Q: What does r2SCAN+rVV10 give for ordered LaSe0.5S0.5 (space group #59)?
A: The mean Bader basin volume (La) is 23.0 Å³, the mean Bader basin volume (Se) is 32.1 Å³ and the mean Bader basin volume (S) is 28.5 Å³.

Q: What does r²SCAN give for Pr3Ni (space group #62)?
A: The mean Bader basin volume (Pr) is 30.4 Å³ and the mean Bader basin volume (Ni) is 27.2 Å³.

Task: estimate the r²SCAN result for NaNO (space group #14).
Answer: mean Bader basin volume (Na) 8.3 Å³, mean Bader basin volume (N) 11.5 Å³ and mean Bader basin volume (O) 14.9 Å³

Q: What does r²SCAN give for Ti3Mn3SiAs2 (space group P-62m)?
A: The mean Bader basin volume (Ti) is 10.9 Å³, the mean Bader basin volume (Mn) is 12.9 Å³, the mean Bader basin volume (Si) is 17.7 Å³ and the mean Bader basin volume (As) is 21.6 Å³.

Task: estimate the r²SCAN result for La2CuAg (space group Amm2).
Answer: mean Bader basin volume (La) 26.9 Å³, mean Bader basin volume (Cu) 25.4 Å³ and mean Bader basin volume (Ag) 28.8 Å³

Q: What does r²SCAN give for Pt4Cu7 (space group P1)?
A: The mean Bader basin volume (Pt) is 16.9 Å³ and the mean Bader basin volume (Cu) is 10.9 Å³.

Q: What does r²SCAN give for TiTa3Ga2C2 (space group P3m1)?
A: The mean Bader basin volume (Ti) is 9.6 Å³, the mean Bader basin volume (Ta) is 13.8 Å³, the mean Bader basin volume (Ga) is 19.1 Å³ and the mean Bader basin volume (C) is 11.4 Å³.

Task: estimate the r2SCAN+rVV10 result for Tl2ZrTe3 (space group #11).
Answer: mean Bader basin volume (Tl) 31.4 Å³, mean Bader basin volume (Zr) 15.7 Å³ and mean Bader basin volume (Te) 40.0 Å³

Q: What does r2SCAN+U give for Ni2Si(P2O7)2 (space group #15)?
A: The mean Bader basin volume (Ni) is 9.1 Å³, the mean Bader basin volume (Si) is 2.6 Å³, the mean Bader basin volume (P) is 2.8 Å³ and the mean Bader basin volume (O) is 15.2 Å³.

Q: What does r²SCAN give for LiFeN (space group #62)?
A: The mean Bader basin volume (Li) is 3.4 Å³, the mean Bader basin volume (Fe) is 15.3 Å³ and the mean Bader basin volume (N) is 15.0 Å³.

Task: estimate the r2SCAN+rVV10 result for SrSnBi2 (space group #123).
Answer: mean Bader basin volume (Sr) 19.4 Å³, mean Bader basin volume (Sn) 31.6 Å³ and mean Bader basin volume (Bi) 35.6 Å³

Task: estimate the r2SCAN+rVV10 result for FrAl(NH2)4 (space group #85).
Answer: mean Bader basin volume (Fr) 38.3 Å³, mean Bader basin volume (Al) 3.8 Å³, mean Bader basin volume (N) 18.8 Å³ and mean Bader basin volume (H) 3.8 Å³

Task: estimate the r²SCAN result for TbNiGe3 (space group #65).
Answer: mean Bader basin volume (Tb) 17.0 Å³, mean Bader basin volume (Ni) 14.0 Å³ and mean Bader basin volume (Ge) 19.4 Å³

Task: estimate the r²SCAN result for AuSb2O6 (space group #136).
Answer: mean Bader basin volume (Au) 16.5 Å³, mean Bader basin volume (Sb) 9.4 Å³ and mean Bader basin volume (O) 12.6 Å³

Q: What does r²SCAN give for SrZrPt2Zn2 (space group #164)?
A: The mean Bader basin volume (Sr) is 20.1 Å³, the mean Bader basin volume (Zr) is 13.8 Å³, the mean Bader basin volume (Pt) is 28.5 Å³ and the mean Bader basin volume (Zn) is 16.7 Å³.

Task: estimate the r²SCAN result for Zr4TiSiSb2 (space group #140).
Answer: mean Bader basin volume (Zr) 16.8 Å³, mean Bader basin volume (Ti) 13.4 Å³, mean Bader basin volume (Si) 21.0 Å³ and mean Bader basin volume (Sb) 30.0 Å³

Q: What does r2SCAN+rVV10 give for NbIrSe4 (space group Cm)?
A: The mean Bader basin volume (Ir) is 16.7 Å³, the mean Bader basin volume (Nb) is 12.7 Å³ and the mean Bader basin volume (Se) is 25.5 Å³.

Q: What does r2SCAN+rVV10 give for Rb2YbMgAs2 (space group #115)?
A: The mean Bader basin volume (Rb) is 31.1 Å³, the mean Bader basin volume (Yb) is 18.4 Å³, the mean Bader basin volume (Mg) is 8.2 Å³ and the mean Bader basin volume (As) is 48.0 Å³.

Q: What does r²SCAN give for MgRh2Bi (space group #123)?
A: The mean Bader basin volume (Mg) is 5.4 Å³, the mean Bader basin volume (Rh) is 20.6 Å³ and the mean Bader basin volume (Bi) is 20.6 Å³.

Task: estimate the r2SCAN+rVV10 result for C14H16CdI2N4O2 (space group #15).
Answer: mean Bader basin volume (N) 14.2 Å³, mean Bader basin volume (H) 6.0 Å³, mean Bader basin volume (Cd) 20.4 Å³, mean Bader basin volume (C) 9.4 Å³, mean Bader basin volume (O) 17.7 Å³ and mean Bader basin volume (I) 52.7 Å³

Task: estimate the r2SCAN+rVV10 result for Cu3AsTe4 (space group Pmn21).
Answer: mean Bader basin volume (Cu) 16.5 Å³, mean Bader basin volume (As) 24.3 Å³ and mean Bader basin volume (Te) 33.6 Å³

Task: estimate the r2SCAN+rVV10 result for C10H10AgF6N4PS (space group P21212).
Answer: mean Bader basin volume (F) 14.4 Å³

Task: estimate the r2SCAN+rVV10 result for Rb3Hg2Br5Cl2 (space group #139).
Answer: mean Bader basin volume (Rb) 30.7 Å³, mean Bader basin volume (Hg) 20.0 Å³, mean Bader basin volume (Br) 36.4 Å³ and mean Bader basin volume (Cl) 39.7 Å³

Q: What does r²SCAN give for L12 Cu3Al (space group Pm-3m)?
A: The mean Bader basin volume (Cu) is 13.7 Å³ and the mean Bader basin volume (Al) is 7.2 Å³.